Simulation summary

Compound & Case & Method & Smallest Wiberg bond index for carboxy O atoms bound to Ge & Largest Wiberg bond index between Ge and a carboxyl O of the ligand & Minimum germanium–hydroxide Wiberg bond index & Maximum Ge–OH Wiberg bond index \\
\hline
monoanion [Ge(C$_2$H$_3$O$_2$)$_2$(OH)$_3$]⁻ in water solution & trigonal bipyramidal, singlet, ligand bound by 2 carboxyl O; ligand, in any protonation state: acetate & ωB97M-V/SMD//B3LYP-D4 with no outer waters & 0.41 & 0.49 & 0.73 & 0.77 \\